Computed values

We ran r²SCAN on orthorhombic RhSi and found that its absorption cross section per particle volume (C_abs/V) for a small sphere immersed in water, 400 to 700 nm is 7.1 μm²/μm³ and its absorption cross section per particle volume (C_abs/V) for a small sphere immersed in water, 700 to 1350 nm is 4.5 μm²/μm³.
We ran r²SCAN on YMg4Ga2 in P4_2/mnm and found that its absorption cross section per particle volume (C_abs/V) for a small sphere immersed in water, 400 to 700 nm is 15 μm²/μm³ and its absorption cross section per particle volume (C_abs/V) for a small sphere immersed in water, 700 to 1350 nm is 4.5 μm²/μm³.